Computed values

Formula & Method & Ti-I distance (reacting bond in the first reactant) [Å] & Ti-I Mayer bond order (reacting bond in the first reactant) & Hirshfeld charge on the Ti in the first reactant [e] & H-H distance (reacting bond in the second reactant) [Å] & H-H Mayer bond order (reacting bond in the second reactant) \\
\hline
protonolysis reaction TiH$_2$I$_2$(g) + H$_2$(g) → TiH$_3$I(g) + HI(g) & ωB97X-D3(BJ) & 2.50 & 1.24 & 0.34 & 0.76 & 1.00 \\